DFT (PBE) gives the Va_Si^{0} defect (5-fold site) in tetragonal Ba1 In4 Si3 [P4/mmm, tetragonal] (32-atom cell, μi = μi(pure element)) a formation enthalpy of -0.1 eV.
r2SCAN+rVV10 gives monoclinic Ge1 Ni1 Pd1 Si1 [P2_1/m, monoclinic] a density of states within about 0.2 eV of the Fermi energy of 0.332 states/eV per atom.
DFT (PBEsol) gives a neutral Hf vacancy in HfWO5 [Pmma] (28-atom cell) (remark: doubtful) a largest single-site spin moment (m_max) of 0.960 μB.
PBE+D3(BJ) gives BiSbSeTe2 [R3m] a unit-cell edge length a of 4.243 Å and a cell length c of 29.38 Å.
optB86b-vdW gives a nanosheet of monoclinic ordered WS1.5Se0.5 [P2_1/m, monoclinic] (N = 2 layers) an electron affinity (EA) of 4.3 eV.
DFT (PBE) predicts that GeSiCSn [R3m] has a density of states within about 0.2 eV of the Fermi energy of 0.045 states/eV per atom.
HSE06@PBE gives the (100) surface plane of monoclinic Hf1 O4 Sn1 [P2_1/m, monoclinic] (d_slab = 11.3 Å) an electron affinity (EA) of 4.4 eV.
GFN1-xTB (tight binding) gives rhombohedral ordered In0.8Al0.2P [R3m, rhombohedral] a Voigt–Reuss–Hill shear modulus of 26.77 GPa, a polycrystalline Young's modulus (Hill) of 70.94 GPa, a single-crystal elastic constant C11 of 106.7 GPa, a single-crystal elastic constant C12 of 49.95 GPa, a single-crystal elastic constant C13 of 44.46 GPa and a single-crystal elastic constant C33 of 117.1 GPa.
DFT (PBEsol) predicts that a neutral O vacancy (next to 1 Ge, 1 Si and 1 Sn) in SnGeSi2O8 [C2/m] (36-atom cell, from the pure elements) has a formation enthalpy of 4.0 eV.
DFT (PBE) gives the (010) surface plane of FeB-type zirconium monogermanide (d_slab = 3.9 Å) a surface energy per unit area of 1.5 J/m².
MACE-MPA-0 (machine-learned potential) gives the N_C defect in β-silicon carbide (1 in every 27 substituted) a substitution energy of -1.1 eV.
r2SCAN meta-GGA predicts that the (001) surface plane of tetragonal Al2 Ti1 [I4_1/amd, tetragonal] (d_slab = 18.1 Å) has a density of states within about 0.2 eV of the Fermi energy of 0.398 states/eV per atom.